{"compound": "Cu2FeMn4V5", "space_group": "No. 51", "method": "r²SCAN", "mass per unit volume [g/cc]": 7.07, "E_hull (compound itself excluded from the hull) [meV/atom]": 37, "cohesive energy [eV atom⁻¹]": 4.19, "density of states at the Fermi level [per eV per atom]": 0.47}
{"compound": "liebenbergite (Ni2SiO4)", "method": "r2SCAN+U", "mass per unit volume [g/cc]": 4.89, "E_hull (compound itself excluded from the hull) [meV/atom]": -8, "observed": "density = 4.917 g/cm³ (olivine, X-ray density)"}
{"compound": "LaAsO4", "space_group": "I41/amd", "method": "r²SCAN", "mass per unit volume [g/cc]": 5.13, "E_hull (compound itself excluded from the hull) [meV/atom]": 15, "cohesive energy [eV atom⁻¹]": 5.59}
{"compound": "MgCaSe2", "space_group": "No. 166", "method": "r2SCAN+rVV10", "mass per unit volume [g/cc]": 4.02, "E_hull (compound itself excluded from the hull) [meV/atom]": 20, "cohesive energy [eV atom⁻¹]": 4.24}
{"compound": "Zr2RbS3", "space_group": "No. 164", "method": "r²SCAN", "mass per unit volume [g/cc]": 4.60, "E_hull (compound itself excluded from the hull) [meV/atom]": 66, "cohesive energy [eV atom⁻¹]": 5.23, "density of states at the Fermi level [per eV per atom]": 0.25}
{"compound": "HfTa2O11P2F2", "space_group": "No. 7", "method": "r2SCAN+rVV10", "mass per unit volume [g/cc]": 5.13, "E_hull (compound itself excluded from the hull) [meV/atom]": 21, "cohesive energy [eV atom⁻¹]": 6.61}
{"compound": "MgSe", "space_group": "No. 136", "method": "r²SCAN", "mass per unit volume [g/cc]": 3.14, "E_hull (compound itself excluded from the hull) [meV/atom]": 30, "cohesive energy [eV atom⁻¹]": 3.57, "observed": "MgSe (phase not stated): cohesive energy = 662 kJ/mol (heats of formation); MgSe (rock salt, Fm-3m): density = 4.2 g/cm³"}
{"compound": "HfTiW4", "space_group": "F-43m", "method": "r²SCAN", "mass per unit volume [g/cc]": 15.04, "E_hull (compound itself excluded from the hull) [meV/atom]": 61, "cohesive energy [eV atom⁻¹]": 7.21, "density of states at the Fermi level [per eV per atom]": 0.36}
{"compound": "tetragonal YC2", "space_group": "I4/mmm", "method": "r2SCAN+rVV10", "mass per unit volume [g/cc]": 4.53, "E_hull (compound itself excluded from the hull) [meV/atom]": 49, "cohesive energy [eV atom⁻¹]": 6.97, "density of states at the Fermi level [per eV per atom]": 0.24, "observed": "density = 4.53 g/cm³ (tetragonal), cohesive energy = 6.81 eV per atom (tetragonal, atomization energy from thermochemical data at 298 K)"}
{"compound": "Zr2NiTe4", "space_group": "No. 164", "method": "r²SCAN", "mass per unit volume [g/cc]": 6.71, "E_hull (compound itself excluded from the hull) [meV/atom]": 56, "cohesive energy [eV atom⁻¹]": 4.45, "density of states at the Fermi level [per eV per atom]": 0.19}
{"compound": "Nb16N17", "space_group": "No. 119", "method": "GGA-PBEsol", "mass per unit volume [g/cc]": 8.22, "E_hull (compound itself excluded from the hull) [meV/atom]": 24, "density of states at the Fermi level [per eV per atom]": 0.18}
{"compound": "ZnCuNiLiSb2", "space_group": "No. 24", "method": "r²SCAN", "mass per unit volume [g/cc]": 6.92, "E_hull (compound itself excluded from the hull) [meV/atom]": 43, "cohesive energy [eV atom⁻¹]": 3.05, "density of states at the Fermi level [per eV per atom]": 0.39}
{"compound": "Ba4Sb2Te", "space_group": "Pnma", "method": "r2SCAN+rVV10", "mass per unit volume [g/cc]": 4.92, "E_hull (compound itself excluded from the hull) [meV/atom]": 94, "cohesive energy [eV atom⁻¹]": 3.92}
{"compound": "Co2KGe2", "space_group": "No. 139", "method": "r²SCAN", "mass per unit volume [g/cc]": 5.18, "E_hull (compound itself excluded from the hull) [meV/atom]": 166, "cohesive energy [eV atom⁻¹]": 3.60, "density of states at the Fermi level [per eV per atom]": 0.61}
{"compound": "WNb5Li6OF35", "space_group": "No. 1", "method": "optB86b-vdW", "mass per unit volume [g/cc]": 3.88, "E_hull (compound itself excluded from the hull) [meV/atom]": 27}
{"compound": "Cs5As3O10", "space_group": "No. 92", "method": "r²SCAN", "mass per unit volume [g/cc]": 4.57, "E_hull (compound itself excluded from the hull) [meV/atom]": -15, "cohesive energy [eV atom⁻¹]": 4.03}
{"compound": "TiZnSiO5", "space_group": "No. 9", "method": "r²SCAN", "mass per unit volume [g/cc]": 4.90, "E_hull (compound itself excluded from the hull) [meV/atom]": 113, "cohesive energy [eV atom⁻¹]": 5.82}
{"compound": "Ba2Zr7O16", "space_group": "P63/m", "method": "r²SCAN", "mass per unit volume [g/cc]": 5.89, "E_hull (compound itself excluded from the hull) [meV/atom]": 71, "cohesive energy [eV atom⁻¹]": 7.17}
{"compound": "PdSe2O6", "space_group": "No. 14", "method": "r2SCAN+rVV10", "mass per unit volume [g/cc]": 4.96, "E_hull (compound itself excluded from the hull) [meV/atom]": 35, "cohesive energy [eV atom⁻¹]": 3.68}
{"compound": "HfAl2BaO6", "space_group": "No. 2", "method": "r²SCAN", "mass per unit volume [g/cc]": 5.52, "E_hull (compound itself excluded from the hull) [meV/atom]": 35, "cohesive energy [eV atom⁻¹]": 6.72}
{"compound": "Ta2HfScBa4O12", "space_group": "No. 166", "method": "r²SCAN", "mass per unit volume [g/cc]": 7.83, "E_hull (compound itself excluded from the hull) [meV/atom]": 15, "cohesive energy [eV atom⁻¹]": 6.87, "density of states at the Fermi level [per eV per atom]": 0.20}
{"compound": "Hf2ON2", "space_group": "No. 1", "method": "r²SCAN", "mass per unit volume [g/cc]": 10.49, "E_hull (compound itself excluded from the hull) [meV/atom]": -3, "cohesive energy [eV atom⁻¹]": 7.50}
{"compound": "CaHf4O9", "space_group": "P-1", "method": "r²SCAN", "mass per unit volume [g/cc]": 9.00, "E_hull (compound itself excluded from the hull) [meV/atom]": 8, "cohesive energy [eV atom⁻¹]": 7.56}
{"compound": "LiPt2Be", "space_group": "Fm-3m", "method": "GGA-PBEsol", "mass per unit volume [g/cc]": 14.72, "E_hull (compound itself excluded from the hull) [meV/atom]": 22, "density of states at the Fermi level [per eV per atom]": 0.23}
{"compound": "YFe2O5", "space_group": "Pmmn", "method": "r2SCAN+U", "mass per unit volume [g/cc]": 4.73, "E_hull (compound itself excluded from the hull) [meV/atom]": 145}
{"compound": "La4Sn3", "space_group": "I-43d", "method": "r²SCAN", "mass per unit volume [g/cc]": 6.34, "E_hull (compound itself excluded from the hull) [meV/atom]": -24, "cohesive energy [eV atom⁻¹]": 4.57, "density of states at the Fermi level [per eV per atom]": 0.05}
{"compound": "Hf8Hg3B4Bi5", "space_group": "No. 187", "method": "r2SCAN+rVV10", "mass per unit volume [g/cc]": 12.03, "cohesive energy [eV atom⁻¹]": 5.14, "density of states at the Fermi level [per eV per atom]": 0.33}
{"compound": "CaRb2O2", "space_group": "No. 72", "method": "r²SCAN", "mass per unit volume [g/cc]": 3.64, "E_hull (compound itself excluded from the hull) [meV/atom]": 62, "cohesive energy [eV atom⁻¹]": 3.71}
{"compound": "LaYO2(CN2)", "space_group": "P21/m", "method": "r2SCAN+rVV10", "mass per unit volume [g/cc]": 4.72, "E_hull (compound itself excluded from the hull) [meV/atom]": 11, "cohesive energy [eV atom⁻¹]": 6.89}
{"compound": "MnIr2Si", "space_group": "No. 139", "method": "r²SCAN", "mass per unit volume [g/cc]": 14.52, "E_hull (compound itself excluded from the hull) [meV/atom]": 80, "cohesive energy [eV atom⁻¹]": 6.06, "density of states at the Fermi level [per eV per atom]": 0.28}
{"compound": "Ag18Ba3Rb2", "space_group": "No. 166", "method": "r2SCAN+rVV10", "mass per unit volume [g/cc]": 7.48, "E_hull (compound itself excluded from the hull) [meV/atom]": 39, "cohesive energy [eV atom⁻¹]": 2.92, "density of states at the Fermi level [per eV per atom]": 0.39}
{"compound": "SnPtTh", "space_group": "No. 216", "method": "r2SCAN+rVV10", "mass per unit volume [g/cc]": 11.68, "E_hull (compound itself excluded from the hull) [meV/atom]": -90, "cohesive energy [eV atom⁻¹]": 6.47}